Calculated properties

LaIr$_{4}$B$_{4}$ (P4$_{2}$/n), (0 0 1) facet, 5.9 Å thick film | rev-vdW-DF2 | electron work function: 4.6 eV
Zr2TaSnSe8, sheet | HSE06 | electron work function: 5.5 eV
Y3Pt2AgIn3 (P-62m), (10-10) surface, 20.0 Å film | WC | electron work function: 3.5 eV
TaV$_{2}$W$_{3}$ (P4/mmm), (1 1 0) facet, 8.8 Å thick film | HSE06 | electron work function: 4.9 eV